Within ωB97X-D3(BJ), gaseous In(CH3S) is found to have a net dipole moment of 2.21 D.
gaseous RhH(SiH2Cl)Cl(PF3)3 was studied in ωB97X-D3(BJ), where its net dipole moment equals 2.37 D.
gaseous Si(OCH3)3(OH) was studied in ωB97X-D3(BJ), where its net dipole moment equals 0.35 D.
Within ωB97X-D3(BJ), gaseous CH3Si(CH3)2SiClF2 is found to have a net dipole moment of 3.38 D.
gaseous W(CH3)5I was studied in ωB97X-D3(BJ), where its net dipole moment equals 2.06 D.
gaseous Ti(N(CH3)2)2(C2H5)Cl was studied in ωB97X-D3(BJ), where its net dipole moment equals 3.54 D.
Within ωB97X-D3(BJ), gaseous RhH(PH2)Cl3 (remark: a ground state's spin is unsure; a species has a lower, rearranged form) is found to have a net dipole moment of 4.19 D.
gaseous C12H28GeN2S2Se (SMILES CN(C)CC(C)(C)[S][Ge]1([Se-])[S]C(C)(C)C[N+]1(C)C) (derived from the crystal (space group P21/c, 4 formula units per primitive cell)) was studied in rev-vdW-DF2, where its permanent electric dipole moment (μ) equals 3.39 D, its average Ge-Se bond distance equals 2.257 Å, its average Ge-S bond distance equals 2.275 Å and its average Ge-N bond distance equals 2.315 Å.
Within ωB97M-V without VV10//ωB97X-D3(BJ), gaseous W(CO)5(SMe2) (name: pentacarbonyl(dimethyl sulfide)tungsten) is found to have a net dipole moment of 5.53 D.
Within rev-vdW-DF2, gaseous SrC18H40N6, the monomer of Sr2(iPr-guan)4 (derived from the crystal (space group P1̄, 2 formula units per primitive cell)) is found to have a permanent electric dipole moment (μ) of 1.00 D.
Within rev-vdW-DF2, gaseous Zr(C7H15N2O)4 (C7H15N2O has SMILES CCN(C)C([O-])=NC(C)C) (from the crystal with space group P21/c, 4 formula units per primitive cell, hypothetical packing copied from the Hf analogue) is found to have a permanent electric dipole moment (μ) of 0.82 D, an average Zr-O bond distance of 2.211 Å and an average Zr-N bond distance of 2.308 Å.
Within ωB97X-D3(BJ), gaseous RuH4F is found to have a net dipole moment of 1.91 D.
Within ωB97X-D3(BJ), gaseous Pt(CH3)(OOH)(cod) (cod: 1,5-cyclooctadiene) is found to have a net dipole moment of 4.38 D.
gaseous Ru(PhEt)Cl2 (PhEt: ethylbenzene) was studied in ωB97X-D3(BJ), where its net dipole moment equals 8.34 D.
gaseous MoO(SiCl3)F3 was studied in ωB97X-D3(BJ), where its net dipole moment equals 0.44 D.
gaseous Ag3(C5HF6N2)3 (C5HF6N2 has SMILES FC(F)(F)c1cc(C(F)(F)F)[n-]n1) (from the crystal with space group P1̄, Z = 2 per primitive cell, ordered model of the disordered structure) was studied in rev-vdW-DF2, where its permanent electric dipole moment (μ) equals 0.07 D and its average Ag-N bond distance equals 2.065 Å.
gaseous W(OH)4Br was studied in ωB97X-D3(BJ), where its net dipole moment equals 0.25 D.
Within ωB97X-D3(BJ), gaseous Ti(N(CH3)2)2(HCOO)Cp is found to have a net dipole moment of 1.35 D.
Within rev-vdW-DF2, gaseous AgC8F3H10N2, the monomer of Ag3(C8H10F3N2)3 (C8H10F3N2 has SMILES CC(C)(C)c1cc(C(F)(F)F)[n-]n1) (from the crystal with space group P21/c, Z = 4 per primitive cell, ordered model of the disordered structure) is found to have a permanent electric dipole moment (μ) of 4.11 D.
gaseous RuH2(O)F2 was studied in ωB97X-D3(BJ) (remark: a species has a lower, rearranged form), where its net dipole moment equals 3.32 D.
gaseous CuBrC5F6N2, the monomer of Cu3(C5BrF6N2)3 (C5BrF6N2 has SMILES FC(F)(F)c1n[n-]c(C(F)(F)F)c1Br) (from the crystal with space group P21/c, 8 formula units per primitive cell, an ordered model of a disordered crystal) was studied in rev-vdW-DF2, where its permanent electric dipole moment (μ) equals 6.68 D.
Within ωB97X-D3(BJ), gaseous RuH(dmbd)F(CO)2 (dmbd: 2,3-dimethylbutadiene) is found to have a net dipole moment of 5.73 D.
gaseous Rh(SiH3)2(hfac)(CO) (hfac: hexafluoroacetylacetonate) was studied in ωB97X-D3(BJ), where its net dipole moment equals 0.89 D.
gaseous SiF3SCH3 was studied in ωB97X-D3(BJ), where its net dipole moment equals 2.48 D.
Within rev-vdW-DF2, gaseous Ta(C5H15N2Si)2Cl3 (C5H15N2Si has SMILES CN(C)[N-][Si](C)(C)C) (from the crystal with space group P21/c, 8 formula units per primitive cell) is found to have a permanent electric dipole moment (μ) of 4.83 D, an average Ta-Cl bond distance of 2.425 Å and an average Ta-N bond distance of 2.109 Å.
gaseous IrH(CH3O)Cl3 was studied in ωB97X-D3(BJ), where its net dipole moment equals 3.41 D.
Within ωB97X-D3(BJ), gaseous Pt(MeCp)(CH3)2(PH2) is found to have a net dipole moment of 2.43 D.
gaseous Nb2Sr(dmae)2(C2H6O)2(OEt)10 (C2H6O has SMILES CCO) (from the crystal with space group Pbcn, 4 formula units per primitive cell, an ordered model of a disordered crystal) was studied in rev-vdW-DF2, where its permanent electric dipole moment (μ) equals 0.93 D, its average Nb-O bond distance equals 1.990 Å, its average Sr-O bond distance equals 2.596 Å, its average Sr-N bond distance equals 2.815 Å and its mean bridged Nb-Sr distance equals 3.782 Å.
Within ωB97X-D3(BJ), gaseous Ga(CH3O)2(CH3) is found to have a net dipole moment of 1.97 D.
gaseous Pt(N(CH3)2)(CH3)2Cp was studied in ωB97X-D3(BJ), where its net dipole moment equals 2.41 D.
Within rev-vdW-DF2, gaseous Fe(C5H3BrI)(C5H5) (C5H3BrI has SMILES Brc1c[cH-]cc1I) (from the crystal, s.g. P212121, 4 f.u./primitive cell) is found to have a permanent electric dipole moment (μ) of 2.63 D, a lowest harmonic vibrational frequency of 30 cm-1 and an average Fe-C bond distance of 2.029 Å.
Within ωB97X-D3(BJ), gaseous SiClI3 is found to have a net dipole moment of 0.44 D.